Calculated properties

Zr3TiN4 in I4/mmm, No. 139, (100) surface plane, 9.0 Å thick film by optB88-vdW => calculated bandgap energy 0.00 eV
WIr2Al in P4/mmm, (110) surface, 4.0 Å film by hybrid DFT (HSE06) => calculated bandgap energy 0.00 eV
YRh4Ge2 in P42/mnm, No. 136 by HISS => calculated bandgap energy 0.00 eV
Nb4InC2Se in P-6m2, No. 187 by HSEsol => calculated bandgap energy 0.00 eV
Ta3VSe10 in Pm, No. 6 by HSE06+D3 => calculated bandgap energy 1.25 eV
La3LuO4Bi4S8 in I4mm, No. 107 by HSE06+D3(BJ) => calculated bandgap energy 1.30 eV
RhAl3 in P63/mmc, No. 194, (11-20) surface plane, 6.4 Å thick film by hybrid DFT (HSE06) => calculated bandgap energy 0.00 eV
Ge3As2P in C2/m by HSE06+D3(BJ) => calculated bandgap energy 0.97 eV
ThIrAl in P-62m, (10-10) surface, 6.2 Å film by hybrid DFT (HSE06) => calculated bandgap energy 0.00 eV
Zr4TiC5 in I4/mmm, No. 139, (110) surface plane, 4.6 Å thick film by DFT (r2SCAN) => calculated bandgap energy 0.00 eV
SrAgSbSe3 in P21/m, No. 11 by hybrid DFT (HSE06) => calculated bandgap energy 1.18 eV
AgHg2AlSe4 in I-42m, No. 121 by hybrid DFT (HSE06) => calculated bandgap energy 0.94 eV
MgCd7Ga in Fmm2 by HISS => calculated bandgap energy 0.00 eV
Ba2SrAg in Pnma, No. 62, (100) surface plane, 12.7 Å thick film by DFT (r2SCAN) => calculated bandgap energy 0.00 eV
Nb5CrW4 in Cm, No. 8 by DFT-PBEsol => calculated bandgap energy 0.00 eV
Ba2LiAgCu2As4 in P-4m2, No. 115 by PBEsol+D3(BJ) => calculated bandgap energy 0.00 eV